DFT results

* gaseous C4H2, name: butadiyne: r2SCAN-D4//ωB97X-D3(BJ) adiabatic ionization energy 9.68 eV
* anatase titanium dioxide (#141), substitutional Bi impurity at the Ti site (Bi_{Ti}), lowest formation energy configuration for each q: HSE (remark: not checked against measurements) change in formation energy at a hydrostatic volume change of -1.5% (charge +1, Fermi level at the valence band top) 228 meV, change in formation energy at -2% biaxial strain in the (001) plane (charge +1, Fermi level at the valence band top) 175 meV, change in formation energy at -1% strain under uniaxial stress along [100] (charge +1, Fermi level at the valence band top) 35 meV
* interstitial H in amorphous In-Ga-Zn oxide (In:Ga:Zn = 4:2:3), mean over 5 sites with 2 In + 1 Zn around the hydroxyl's O: HSE (remark: a learned potential made the glass; not checked against measurements) lowest single-hop barrier (charge +1, the proton moves to another O) 0.71 eV
* Fe (Im-3m), 1/2⟨111⟩ 71° mixed dislocation, Burgers vector 1/2⟨111⟩, line along ⟨111⟩, glide plane (110), dipole array with cores 21 Å apart: r2SCAN on RPBE geometries (remark: not checked against measurements) line energy (core and elastic parts) 0.950 eV/Å
* wurtzite gallium nitride, substitutional Ge impurity at the N site (Ge_{N}), spin state with total moment 3 μB for defect charge +2 and 2 μB for defect charge +1, metastable form of the defect at charge +1: r²SCAN (remark: the carrier changes its orbital on the way; such barriers missed their lab check, and real ones can be far lower) Marcus capture barrier (electron capture at charge +2) 1.30 eV, classical capture barrier from the configuration-coordinate curves (hole capture at charge +1) 0.01 eV, Marcus capture barrier (hole capture at charge +1) 0.01 eV
* isolated slab with 6 metal-atom layers built from bulk P42/nmc Hf0.5Zr0.5O2 in the (110) orientation, indexed with a = 3.6 Å, b = 3.6 Å, c = 5.2 Å, alternating Hf/Zr layers, coverage of 2 HCl per 26 Å² surface cell on each side: HSE06 on r2SCAN+rVV10 geometries (remark: not checked against measurements; it may have no barrier to the lower form; sensitive to the arrangement of H; only metastable; the k-mesh can miss a band edge) ionisation energy (mean of both faces) 8.71 eV, electron affinity (mean of both faces) 3.73 eV, calculated band gap (counting any surface states) 4.98 eV
* amorphous ternary oxide containing indium and gallium in a mole ratio of 1 to 2, metal with a share of the trapped electrons at interstitial H (charge -1; with two electrons trapped on metals): LAK ΔSCF on r2SCAN geometries (remark: not checked against measurements; a learned potential made the glass; without the cell's charged background, about 0.2 eV higher per unit of positive charge; some sites may ionize in a larger cell; most sites include a lasting rearrangement of the glass; most sites are probably less stable than at charge +1) core-level In 3d binding-energy shift (relative to its element's mean in the defect-free film, mean over 12 sites where that is In) -0.44 eV, core-level In 3d binding-energy shift (relative to its element's mean in the defect-free film, lowest of 12 sites where that is In) -0.99 eV, core-level In 3d binding-energy shift (relative to its element's mean in the defect-free film, highest of 12 sites where that is In) 0.32 eV, core-level In 3d binding-energy shift (relative to its element's mean in the defect-free film, mean over the 3 sites where it's bonded to 3 O) -0.17 eV, core-level In 3d binding-energy shift (relative to its element's mean in the defect-free film, mean over the 5 sites where it's bonded to 4 O) -0.52 eV, core-level In 3d binding-energy shift (relative to its element's mean in the defect-free film, mean over the 3 sites where it's bonded to 5 O) -0.56 eV
* pair of neutral Cd and Hg atoms in vacuum, lowest potential curve found, separated-atom asymptote set to zero: scalar-relativistic MP2 (remark: not checked against measurements) interaction energy (1.5 Å apart) 40.86 eV, interaction energy (1.6 Å apart) 26.82 eV, interaction energy (1.8 Å apart) 11.56 eV, interaction energy (2 Å apart) 4.949 eV, interaction energy (2.2 Å apart) 2.080 eV, interaction energy (2.4 Å apart) 0.834 eV
* amorphous InGaZnO4 of low density (5.24 g/cm³), O atom (bonded to 1 In and 2 Ga; 3.71 Å from the defect) at interstitial H (charge -1; as a hydroxyl; nearest metals Zn at 2.5 Å, Ga at 2.5 Å, In at 2.6 Å, In at 2.7 Å and Zn at 3.0 Å): HSE06 on r2SCAN geometries (remark: such values missed their lab check; a learned potential made the glass; metals trap two of the electrons, and in HSE06 such forms are almost never as stable as charge +1; includes a lasting rearrangement of the glass) quadrupole coupling C_Q of ¹⁷O 5.79 MHz
* (213) twin boundary in θ-CuAl2: GGA-PBEsol (remark: not checked against measurements; sensitive to the k-points; may depend on the cell's size) grain boundary energy 0.366 J/m²
* 5-layer stack of WS2 in AbA BcB CaC AbA BaB stacking, stacking written from the bottom layer up, anion sites capitalized: LDA (remark: not checked against measurements) calculated band gap 0.91 eV
* an isolated pair of neutral F and Sr atoms, lowest electronic state found, relative to the separate atoms: scalar-relativistic ωB97M-V (remark: not checked against measurements) interaction energy (0.15 Å apart) 11266.9 eV, interaction energy (0.2 Å apart) 6608.8 eV, interaction energy (0.25 Å apart) 4194.0 eV, interaction energy (0.3 Å apart) 2757.0 eV, interaction energy (0.35 Å apart) 1877.3 eV, interaction energy (0.4 Å apart) 1323.0 eV
* wurtzite AlN with 25% Nd on the cation sublattice, fully relaxed, single Al36Nd12N48 SQS, single domain: LDA (remark: the same calculation in r2SCAN+rVV10 missed its lab check) piezoelectric constant d33 10.0 pm/V, piezoelectric constant d31 -4.9 pm/V, piezoelectric constant d15 -8.6 pm/V, piezoelectric constant d33,f of a clamped film (along c) 5.91 pm/V
* gaseous AlOCl2, name: dichlorooxoaluminium: ωB97X-D3(BJ) harmonic wavenumber (mode 1 of 6 in ascending order) 146 cm-1, harmonic wavenumber (mode 2 of 6 in ascending order) 169 cm-1, harmonic wavenumber (mode 3 of 6 in ascending order) 224 cm-1, harmonic wavenumber (mode 4 of 6 in ascending order) 442 cm-1, harmonic wavenumber (mode 5 of 6 in ascending order) 647 cm-1, harmonic wavenumber (mode 6 of 6 in ascending order) 846 cm-1
* 4H-silicon carbide (#186), Ti at an interstitial site (Ti_{i}), 4H polytype, charge +2, spin 1, about C3v symmetry, nucleus: Ti with 6 C at 2.09 to 2.34 Å and 6 Si at 2.22 to 2.53 Å, part of the defect and with the most spin: r2SCAN on HSE06 geometries (remark: not checked against measurements) quadrupole coupling eQVzz/h of ⁴⁷Ti 33.7 MHz
* F-substituted ZnO (P63mc, O-site dopant fraction 6.25%, dopant concentration 2.6×10²¹ cm⁻³), periodically repeated neutral dopants, lattice constants fixed at the undoped r2SCAN values, no SOC: HSE06 on r2SCAN geometries (remark: not checked against measurements) shift of the valence band edge on doping (aligned at the host's cores) -0.037 eV, spectral weight kept by the valence band edge 84 %, share of the valence band edge on F 0.1 %, shift of the conduction band edge on doping (aligned at the host's cores) -0.424 eV, spectral weight kept by the conduction band edge 98 %, share of the conduction band edge on F 1.7 %
* Si dangling-bond defect backed by Ge, O and Si, one each, near the interface of HfO2/SiO2 on Si0.5Ge0.5(001) strained to Si, 0.7 Å into the Si0.5Ge0.5 from interface 1, the upper (001) face of Si0.5Ge0.5 against SiO2, total charge 0, reaction: Si• + H2 → Si-H + H: LC-ωPBE (remark: one path at one site in one model; the released atom ends up bonded, not free; the same calculation in HSE06 missed its lab check) energy of the initial state relative to the neutral dangling bond alone and H2 in the gas 0.14 eV, energy of the transition state relative to the neutral dangling bond alone and H2 in the gas 1.33 eV, energy of the final state relative to the neutral dangling bond alone and H2 in the gas 0.31 eV, reaction energy from separated reactants to separated products 0.87 eV
* gas-phase ion-pair formation e⁻ + ZrH(NHMe)3 → Zr(NHMe)3⁺ + H⁻ + e⁻: ωB97M-V//ωB97X-D3(BJ) (remark: not checked against measurements) thermochemical threshold energy at 0 K 7.81 eV
* MoSi2 (molybdenum disilicide) (#139), mode I cleavage on (101), C11b-type structure, split across a 0.98 Å interlayer gap, exposing silicon on each face: r2SCAN+rVV10 on r2SCAN geometries (remark: not checked against measurements) relaxed work of separation (both faces together, in the 1×1 cell) 5.22 J/m², rigid work of separation (both faces together, unrelaxed) 5.56 J/m², peak traction (in rigid separation, estimated at r2SCAN's peak opening) 40.3 GPa
* an adatom of H on free-standing monolayer 2H-MoTe2: rev-vdW-DF2 most stable charge with Fermi level in mid gap 1 e
* acac transfer from adsorbed Al(acac)I2 to the Al/Sc-terminated Al3Sc(111) surface to leave adsorbed AlI2, acac: acetylacetonate: r2SCAN+rVV10//rev-vdW-DF2 (remark: this method puts whole depositions too far uphill) reaction energy (each species adsorbed separately) 0.48 eV
* a free-standing (112) film of 8 cation layers cut from tetragonal (P42/nmc) ZrO2, indexed on a 3.6 × 3.6 × 5.2 Å cell, bare: r2SCAN+rVV10 (remark: not checked against measurements) energy of the crystal that it was cut from relative to the bulk monoclinic (P21/c) phase 60.9 meV per cation
* aqueous cleavage of the Ge-Si bond of Ge(OSiH3)3-SiH3 (a cluster model of SiGe under its native oxide) by water, in neat water with 3 additional explicit waters, direct route without adduct formation: PBE0-D3(BJ)/SMD//B3LYP-D4 (remark: this method missed its lab check) Gibbs energy of the reactant complex relative to the separated reactants (25 °C) 21.6 kJ/mol, Gibbs energy of the transition state relative to the separated reactants (Ge-O forms, Ge-Si breaks and H transfer, 25 °C) 172.7 kJ/mol, Gibbs energy of the product complex relative to the separated reactants (25 °C) 19.2 kJ/mol
* CH3C* dissociation to CH3* + C* on δ-Ni2Si(100) (Ni termination, b < a < c setting): optB88-vdW//rev-vdW-DF2 (remark: the same calculation in rev-vdW-DF2 missed its lab check) activation barrier from the adsorbed reactant 1.27 eV